Computed values

| compound | symmetry | system | functional | remark | result |
|---|---|---|---|---|---|
| chalcopyrite copper aluminum diselenide | #122 | Ti on the Cu site (Ti_Cu), 1-in-10 replacement | vdW-DF2 | doubtful: the moment doesn't fit the electron count, so bands are partly filled on this k-mesh | total magnetic moment per cell 2.75 Bohr magnetons; largest local spin magnetic moment μ_spin 1.660 Bohr magnetons |
| SrRh4P3 | #123 | neutral Sr-site vacancy (V_Sr), 32-atom host supercell | DFT-HSE06 | - | DOS within ~0.4 eV of EF 0.280 states/eV per atom |
| potassium cuprate(III) | - | (100) film, thickness t ≈ 9 Å | HISS | - | calculated lowest direct band-gap energy E_dir 3.605 eV |
| Sr2Pd4Sn3As | #115 | Ni on the Pd site (Ni_Pd) (site 3 of 3), 1-in-16 replacement | DFT-PBEsol | - | DOS within ~0.4 eV of EF 0.493 states/eV per atom |